Computed values

Task: estimate the DD-RSH-CAM result for a Pb$_\text{Ge}$ center in α-germanium(II) selenide (Pnma, orthorhombic).
Answer: closest lead–selenium distance, charge state 0 2.83 angstrom and off-center displacement of Pb (charge state 0) 0.30 angstrom